DFT results

elementary step AlH2(CH2CHCH2)* → AlH2* + CH2CHCH2* on IrAl(110) with mixed Al/Ir termination by RPBE//rev-vdW-DF2 (remark: this method puts whole depositions too far uphill; a bond is so stretched that an adsorbate may be little more than its pieces) → energy change of the surface reaction, each species adsorbed on its own -0.04 eV
reaction in water from reactants H3PO4 and Si(OH)(NHSiH3)3 to products SiH3(NH2) and Si(OH)(NHSiH3)2(OP(O)(OH)2), non-ionized species at 1 mol·L⁻¹ in pure water, solvent not modeled explicitly by DLPNO-CCSD(T)/CBS//B3LYP-D4 plus ωB97M-V/SMD solvation (remark: checked against only a few measurements) → ΔrG(25 °C) -39.6 kJ/mol
a single Ag adatom on bare θ-TaN(0001), ending in Ta by rev-vdW-DF2 → closest Ta separation at the energetically most favourable adsorption site 2.79 angstrom, adsorption height at the most stable site, measured from the clean surface's topmost atom 2.20 angstrom, net atomic charge from Bader analysis at the most stable site -0.36 e, absolute Hirshfeld spin moment of the adatom at its most stable site 0.00 μB
monoclinic Ga2O3, vacancy on Ga's site, Ga(oct) site, q = -3, N_def = 1×10²⁶ m⁻³, 300 K, relaxation-time approx., no scattering by free electrons or holes by PBEsol (partly with r²SCAN force constants) + T-matrix and Boltzmann transport (remark: the same calculation in r2SCAN missed its lab check on dopants that give free carriers; the defect's scattering is probably a little low; a lower structure may have been missed; this charge state may not be the stable one) → frequency at which the cumulative κL reaches 50% of its total 1.9 THz, phonon MFP at 50% thermal conductivity accumulation 69 nm
bixbyite In2O3, Na-for-In substitution, indium site of C2 point symmetry, uncharged defect by PBEsol (partly with r²SCAN force constants) + T-matrix and Boltzmann transport (remark: the same calculation in r2SCAN missed its lab check) → 300 K lattice thermal conductivity at a defect density of 1E17 cm-3 12.8 W/mK, κph (T = 300 K, n_def = 1 × 10¹⁸ cm⁻³) 12.8 W/mK, lattice thermal conductivity κl (300 K, 1e19 defects/cm³) 12.4 W/mK, lattice thermal conductivity at room temperature for a defect concentration of 1 × 10²⁰ cm⁻³ 10.2 W/mK, lattice thermal conductivity (LTC) with 1 × 10^21 defects/cm^3 at room temperature 5.55 W/mK
Na2Tl in C222_1, after r2SCAN structural relaxation, unit cell with a < c < b by r2SCAN (remark: its Fermi surface is small, so slight doping could change this greatly) → ⟨vF⟩ 3.51 ×10⁵ m/s
enol form of acetylacetone adsorbed on the clean MgO(100) surface, not dissociated, surface concentration 0.71E14 cm-2 by r²SCAN+rVV10 (remark: at best metastable, as a reacted form is lower in r2SCAN+rVV10) → electronic adsorption energy ΔE_ads, exothermic negative -0.96 eV
hydroxyl-covered monoclinic ZrO2(-111) with 4.5 bridged OH groups per nm², loss peak (mostly the O-H stretch of OH bonded to two Zr; the lower in wavenumber of 2 such) in the infrared difference spectrum (after less before, reacting groups only, field normal to the surface, 20 cm-1 line width) of the step O-H* + HfCl4 → O-HfCl3* + HCl, supercell cross-section 1.3 nm² by r²SCAN+rVV10 (remark: not checked against measurements; the product may have lower forms) → lost infrared intensity, normalised to one cell and quoted for a single line of matching height 9.7 km/mol
a-HfF4, reaction Hf(CO)2* + 4 F* → Hf vacancy + HfF4(CO)2(g) at a top Hf atom (originally bonded to 6 F), 1.39 nm^2 surface supercell by rev-vdW-DF2//r²SCAN+rVV10 (remark: not checked against measurements; a state may be metastable; one site of one small amorphous model) → E_des of the etch product 2.14 eV
reaction PH* → H* + P* on Mo/N-terminated β-Mo2N(001) by harmonic transition-state theory on rev-vdW-DF2 (remark: this method missed its lab check on barriers; the saddle is mainly another motion than the bond's breaking) → log10 of the reverse reaction rate per site in s⁻¹ at unit coverages and 300 °C 5.2
uncovered (0001) face of ruthenium, band of the Ru-C stretch of CH bonded to two C and Ru (mixed with the Ru-N stretch of NH bonded to C and Ru; the lower in wavenumber of 2 such; one mode per cell) at the reacting site after the step aniline → NHPh* + H* (aniline dissociates at a bond to H), supercell cross-section 1.0 nm² by rev-vdW-DF2 (remark: such values missed their lab check in r2SCAN+rVV10; the product may have lower forms) → harmonic frequency 448 cm⁻¹
bare Cu(100), butanethiol adsorbed, 1.01 nm² cell, gas at 10 Pa by transition-state theory on r²SCAN+rVV10 → log10 of the equilibrium fractional coverage of the molecular (non-dissociated) precursor state at 250 °C, ignoring its reactions -1.6
dipolar dissociation (DD) channel e⁻ + GeHI3 → H⁻ + [GeI3]⁺ + e⁻ (gas phase) by CCSD(T)//ωB97X-D3(BJ) (remark: not checked against measurements) → thermochemical threshold Eth(0 K) 9.84 eV
amorphous gallium zinc oxide with an atomic Ga:Zn ratio of 1:1, O atom (neighbours Ga at 1.84 Å (which has 3 O), Zn at 1.92 Å (4 O), Zn at 1.95 Å (4 O); 3.33 Å from the defect) at an O vacancy holding one H (charge 0; as H on metal; the missing O was bonded to 2 Ga and 1 Zn; nearest metals Ga at 1.6 Å, Ga at 2.0 Å, Zn at 2.2 Å, Ga at 3.3 Å and Ga at 3.5 Å) by r2SCAN (remark: not checked against measurements; a learned potential made the glass; it may ionize in a larger cell; this form is never the stable one in HSE06) → contact hyperfine parameter for O-17 -68.1 MHz, ¹⁷O hyperfine coupling Axx (smallest-magnitude principal value) -58.3 MHz, intermediate-magnitude ¹⁷O A-tensor principal component -58.5 MHz, ¹⁷O hyperfine coupling Azz (largest-magnitude principal value) -87.5 MHz
amorphous In-Ga-Zn oxide (In:Ga:Zn = 2:3:1), In atom (bonded to 6 O; to 5 O without the defect; 3.72 Å from the defect) at an O vacancy holding one H (charge -1; as H on metal; the missing O was bonded to 1 In and 2 Ga; nearest metals Ga at 1.6 Å, Ga at 2.2 Å, In at 2.5 Å, Ga at 2.7 Å and Ga at 3.5 Å) by HSE06 on r²SCAN geometries (remark: such values missed their lab check, which had only other elements; a learned potential made the glass; it may ionize in a larger cell; metals trap two of the electrons, and in HSE06 such forms are almost never as stable as charge +1) → C_Q (e²qQ/h) of ¹¹⁵In -111 MHz
TiRuSi in Ima2, r2SCAN-relaxed structure, c < a < b by HSE06 → Sharvin conductance per unit area through the (111) plane 0.198 ×10¹⁵ S/m²